First-principles data

LAK on r2SCAN geometries run on a-InGaZnO4 (cooling rate 270 K/ps), In atom (bonded to 5 O; 3.52 Å from the defect) at an O vacancy holding one H (charge +1; as H on metal; the missing O was bonded to 2 In and 1 Ga; nearest metals Ga at 1.9 Å, In at 2.1 Å, In at 2.5 Å, Ga at 3.5 Å and In at 3.5 Å) (remark: such values missed their lab check, which had only other elements; a learned potential made the glass; the sign means little, as η is near 1) finished: ¹¹⁵In C_Q = 178 MHz